According to HISS, NbVIr10 [C2/m, no. 12] (at the lattice parameters of ZrNbIr10) has an electronic density of states near the Fermi level (within about 0.4 eV) of 0.451 states/eV per atom.
According to r2SCAN meta-GGA, Co4Au [I4/m, no. 87] (ferromagnetic order) has an electronic density of states near the Fermi level (within about 0.4 eV) of 0.844 states/eV per atom, an electron spin polarization in an energy window around E_F of -70.25 % and a largest atomic spin magnetic moment of 1.986 Bohr magnetons.
According to DFT (PBEsol), Fe4MnCoPt4Ni2 [P4mm, no. 99] has an electronic density of states near the Fermi level (within about 0.4 eV) of 0.976 states/eV per atom, an electron spin polarization in an energy window around E_F of -39.90 % and a largest atomic spin magnetic moment of 3.320 Bohr magnetons.
At the DFT-LDA level, TaIr3 [Pmmn, no. 59] shows an electronic density of states near the Fermi level (within about 0.4 eV) of 0.614 states/eV per atom.